{"formula": "gas-phase reaction Mo(C4H6)(CO)4 → Mo(CO)4 + butadiene", "case": "C4H6: butadiene", "xc": "ωB97M(2)//PBE0-D3(BJ)", "remark": "not checked against measurements", "bond dissociation enthalpy at 298 K [kJ/mol]": 231.0}
{"formula": "cubic TiN", "sg": "Fm-3m, cubic", "case": "vacancy-mediated migration of lithium, replacing titanium, with a titanium-site vacancy as its partner", "xc": "optB86b-vdW on r2SCAN geometries", "remark": "the same calculation in r2SCAN missed its lab check", "activation energy of diffusion at a fixed vacancy concentration [eV]": 3.40}
{"formula": "RuAl(110) (clean surface)", "case": "surface Ru atom (bonded to 6 Al and 4 Ru, and to 2 C of the adsorbate; 0.2 Å above the adsorbate-free surface's top heavy atom) beside intact adsorbed Mo(CO)6, adsorption density 1.00 nm⁻²", "xc": "PBEsol ΔSCF on r2SCAN+rVV10 geometries", "remark": "its lab check passed, but had no case like this; its calibration, in a metal, may not carry over; at best metastable, as a reacted form is lower", "core-level Ru 3d5/2 binding energy (from the Fermi level, calibrated to one measured line) [eV]": 279.17}
{"formula": "gaseous CN⁺", "case": "triplet, cation of: cyano radical", "xc": "ωB97X-D3(BJ)", "C-N distance [Å]": 1.228}